First-principles data

compound	space group	functional	result
Ca3PbSe4 (calcium lead selenide)	Pmmm	r2SCAN	electron DOS mass 1.03 m_0; density of states effective mass of holes m_dh 0.51 m_0; smallest splitting between the lowest and next conduction bands near the conduction band minimum 0.08 eV; electron effective mass in the lightest direction 0.08 m_0; largest principal value of the conduction-band effective mass tensor 2.00 m_0; absolute CBM offset between spin channels 0.00 eV
ScO2 (scandium oxide)	C2/m	r²SCAN+rVV10	electron DOS mass 5.24 m_0; density of states effective mass of holes m_dh 6.16 m_0; smallest splitting between the lowest and next conduction bands near the conduction band minimum 0.20 eV; electron effective mass in the lightest direction 1.13 m_0; largest principal value of the conduction-band effective mass tensor 12.38 m_0; absolute CBM offset between spin channels 0.00 eV
Ba2CdGe2O7	P-421m	r²SCAN+rVV10	electron DOS mass 0.40 m_0; density of states effective mass of holes m_dh 3.90 m_0; smallest splitting between the lowest and next conduction bands near the conduction band minimum 2.00 eV; electron effective mass in the lightest direction 0.38 m_0; largest principal value of the conduction-band effective mass tensor 0.45 m_0; absolute CBM offset between spin channels 0.00 eV
CsTbS2 (cesium terbium sulfide)	P6_3/mmc	r2SCAN	electron DOS mass 1.18 m_0; density of states effective mass of holes m_dh 3.88 m_0; smallest splitting between the lowest and next conduction bands near the conduction band minimum 0.31 eV; electron effective mass in the lightest direction 0.48 m_0; largest principal value of the conduction-band effective mass tensor 0.57 m_0; absolute CBM offset between spin channels 0.00 eV
Sn2P2Se6	P2_1/c	r²SCAN+rVV10, without spin-orbit coupling, at 300 K	electron DOS mass 1.40 m_0; density of states effective mass of holes m_dh 1.72 m_0
α-MnMoO4	-	r²SCAN+U+rVV10, without spin-orbit coupling, at 300 K	electron DOS mass 6.55 m_0; density of states effective mass of holes m_dh 4.89 m_0
half-Heusler TiPtSn	F-43m	r2SCAN	electron DOS mass 1.91 m_0; density of states effective mass of holes m_dh 4.21 m_0; smallest splitting between the lowest and next conduction bands near the conduction band minimum 0.00 eV; electron effective mass in the lightest direction 0.82 m_0; largest principal value of the conduction-band effective mass tensor 0.82 m_0; absolute CBM offset between spin channels 0.00 eV
Nb2MoO8 (niobium molybdenum oxide)	P1	r²SCAN+rVV10	electron DOS mass 1.32 m_0; density of states effective mass of holes m_dh 3.82 m_0; smallest splitting between the lowest and next conduction bands near the conduction band minimum 0.23 eV; electron effective mass in the lightest direction 0.89 m_0; largest principal value of the conduction-band effective mass tensor 2.47 m_0; absolute CBM offset between spin channels 0.00 eV
LiTl3O2	C2/m	r2SCAN	electron DOS mass 1.85 m_0; density of states effective mass of holes m_dh 1.63 m_0; average effective mass of holes with the r²SCAN functional 1.00 m_0; smallest splitting between the lowest and next conduction bands near the conduction band minimum 0.38 eV; electron effective mass in the lightest direction 0.30 m_0; largest principal value of the conduction-band effective mass tensor 0.64 m_0
MgMo2O4 (magnesium molybdenum oxide)	Fd-3m	r²SCAN+U+rVV10, without spin-orbit coupling, at 300 K	electron DOS mass 0.51 m_0; density of states effective mass of holes m_dh 2.27 m_0
Mg2ZnO3	I4/mmm	r2SCAN	electron DOS mass 0.32 m_0; density of states effective mass of holes m_dh 4.20 m_0; smallest splitting between the lowest and next conduction bands near the conduction band minimum 4.48 eV; electron effective mass in the lightest direction 0.32 m_0; largest principal value of the conduction-band effective mass tensor 0.34 m_0; absolute CBM offset between spin channels 0.00 eV
Sc2Ti2O7 (scandium titanium oxide)	C2/m	r²SCAN+rVV10	electron DOS mass 6.92 m_0; density of states effective mass of holes m_dh 3.31 m_0; smallest splitting between the lowest and next conduction bands near the conduction band minimum 0.09 eV; electron effective mass in the lightest direction 2.60 m_0; largest principal value of the conduction-band effective mass tensor 9.77 m_0; absolute CBM offset between spin channels 0.00 eV
Na2BeB2O5	C2/c	r²SCAN+rVV10	electron DOS mass 0.56 m_0; density of states effective mass of holes m_dh 15.31 m_0; smallest splitting between the lowest and next conduction bands near the conduction band minimum 1.56 eV; electron effective mass in the lightest direction 0.45 m_0; largest principal value of the conduction-band effective mass tensor 0.70 m_0; absolute CBM offset between spin channels 0.00 eV
Ra2Sc2O5 (radium scandium oxide)	Pbam	r2SCAN	electron DOS mass 1.23 m_0; density of states effective mass of holes m_dh 6.01 m_0; smallest splitting between the lowest and next conduction bands near the conduction band minimum 0.03 eV; electron effective mass in the lightest direction 0.81 m_0; largest principal value of the conduction-band effective mass tensor 2.16 m_0; absolute CBM offset between spin channels 0.00 eV
orthorhombic ZnGeN2	Pna21	r2SCAN	electron DOS mass 0.20 m_0; density of states effective mass of holes m_dh 1.70 m_0; smallest splitting between the lowest and next conduction bands near the conduction band minimum 2.44 eV; electron effective mass in the lightest direction 0.19 m_0; largest principal value of the conduction-band effective mass tensor 0.22 m_0; absolute CBM offset between spin channels 0.00 eV
defect chalcopyrite HgGa2Se4	-	r2SCAN	electron DOS mass 0.14 m_0; density of states effective mass of holes m_dh 1.32 m_0; smallest splitting between the lowest and next conduction bands near the conduction band minimum 1.40 eV; electron effective mass in the lightest direction 0.13 m_0; largest principal value of the conduction-band effective mass tensor 0.22 m_0; absolute CBM offset between spin channels 0.00 eV